Computed values

SnGeGaSb3S8 (space group Pm) was studied in DFT-r2SCAN (remark: doubtful: it includes the strain energy of another functional's geometry), where its heat of formation equals -0.2 eV per atom.
In experiments on ZrO2 (baddeleyite, P21/c), the formation enthalpy is -1100.6 kJ/mol. Within SevenNet-0 (machine-learned potential), fluorite ZrO2 is found to have a heat of formation of -3.3 eV per atom.
Within DFT-r2SCAN, In4B2NSb5 (space group P3m1) (remark: doubtful: it includes the strain energy of another functional's geometry) is found to have a heat of formation of 0.2 eV per atom.
the zirconium nickel silicide ZrNiSi2 (space group P4/mmm) was studied in DFT-PBE, where its heat of formation equals -0.5 eV per atom.
the hafnium zirconium selenide HfZr3Se8 (space group Pmmm) was studied in DFT-r2SCAN (remark: doubtful: it includes the strain energy of another functional's geometry), where its heat of formation equals -1.2 eV per atom.
Within DFT-PBE, the molybdenum zirconium nitride Mo2ZrN3 (space group P-3m1) is found to have a heat of formation of -0.6 eV per atom.
Within DFT-PBE, the iron tin silicide Fe3SnSi (space group R3m) is found to have a heat of formation of -0.1 eV per atom.
Within DFT-r2SCAN, intermetallic RhCoCuNi (space group C2) (remark: doubtful: it includes the strain energy of another functional's geometry) is found to have a heat of formation of 0.1 eV per atom.